First-principles data

Within r²SCAN+rVV10//rev-vdW-DF2, the loss of one F atom from adsorbed CH3F to the Hf/N-terminated HfN(100) surface, leaving CH3* and F* (remark: the same calculation in rev-vdW-DF2 missed its lab check; a structure isn't fully relaxed) is found to have an activation barrier from the adsorbed reactant of 0.31 eV and an energy of the transition state relative to the gas-phase reactant of -0.30 eV.

the reaction AlH2(CH3)* → AlH2* + CH3* on Al/Cu-terminated η2-CuAl(001) (axes b < c < a) was studied in r²SCAN+rVV10//rev-vdW-DF2 (remark: the same calculation in rev-vdW-DF2 missed its lab check), where its activation barrier from the adsorbed reactant equals 0.80 eV and its energy of the transition state relative to the gas-phase reactant equals -1.67 eV.

Within optB88-vdW//rev-vdW-DF2, the reaction CH3CNC(CH)CH2* → CH2C(CH)N* + CH3C* on Al/Cu-terminated θ-CuAl2(101) (remark: the same calculation in rev-vdW-DF2 missed its lab check; the surface itself rearranges) is found to have an activation barrier from the adsorbed reactant of 0.89 eV.

Within RPBE//rev-vdW-DF2, *(CH3)2NNH2 → *CH3N(CH2)NH2 + *H over Co(0001) is found to have an activation barrier from the adsorbed reactant of 1.00 eV and an energy of the transition state relative to the gas-phase reactant of 0.91 eV.

Within optB88-vdW//rev-vdW-DF2, *CH4 → *CH3 + *H over Ir(100) (remark: the same calculation in rev-vdW-DF2 missed its lab check) is found to have an activation barrier from the adsorbed reactant of 0.46 eV and an energy of the transition state relative to the gas-phase reactant of 0.27 eV.

the surface reaction RhCl(CO)2(ads) → RhCl(CO)(ads) + CO(ads) on C2H5-covered Rh(111) (5.0 C2H5 per nm²) (A = 1.01 nm²) was studied in optB88-vdW//rev-vdW-DF2 (remark: the same calculation in rev-vdW-DF2 missed its lab check on clean surfaces' barriers; the layer rearranges into a higher form than its reference, and a lower one may exist; the saddle has no imaginary mode on a rigid slab), where its activation barrier from the adsorbed reactant equals 0.07 eV.

Within optB88-vdW//rev-vdW-DF2, (CH3)3CNH2* → CH3C(CH2)(CH3)NH2* + H* over Mo(110) carrying 1.1 PhMe/nm² (A = 1.75 nm²) (remark: the same calculation in rev-vdW-DF2 missed its lab check on clean surfaces' barriers) is found to have an activation barrier from the adsorbed reactant of 0.76 eV.

Within r²SCAN+rVV10//rev-vdW-DF2, the reaction Ni(dmap)2* → Ni(dmap)* + dmap* on Ni/Si-terminated NiSi(010) (axes b < a < c) (dmap: 1-dimethylamino-2-propoxide) (remark: the same calculation in rev-vdW-DF2 missed its lab check; the top lies below the separated reactants or products) is found to have an activation barrier from the adsorbed reactant of -0.08 eV and an energy of the transition state relative to the gas-phase reactant of -4.08 eV.

the reaction Ru(cod)(CO)3* → Ru(CO)3* + cod* on Ru(0001) precovered with 1.3 cod per nm² (1.59 nm² cell, cod: 1,5-cyclooctadiene) was studied in optB88-vdW//rev-vdW-DF2 (remark: the same calculation in rev-vdW-DF2 missed its lab check on clean surfaces' barriers; an adsorbed state may be short-lived; only an estimate, as no saddle converged), where its activation barrier from the adsorbed reactant equals 2.83 eV.

the loss of one H atom from adsorbed CH3N to the Al/Ru-terminated RuAl(110) surface, leaving CH2N* and H* was studied in r²SCAN+rVV10//rev-vdW-DF2 (remark: the same calculation in rev-vdW-DF2 missed its lab check; the slab's lower magnetic state isn't used), where its activation barrier from the adsorbed reactant equals 0.29 eV.

Within RPBE//rev-vdW-DF2, cyclo[CH2CH2CH2CH2CH2]* → cyclo[CH2CH2CH2CH2CH]* + H* on the Al-terminated (10-11) surface of Ni2Al3 (remark: the reactant is unbound in this method, so this means little) is found to have an activation barrier from the adsorbed reactant of 1.11 eV.

Within RPBE//rev-vdW-DF2, the reaction AlH(CH3)* → AlH* + CH3* on Al-terminated D023-ZrAl3(110) is found to have an activation barrier from the adsorbed reactant of 0.63 eV.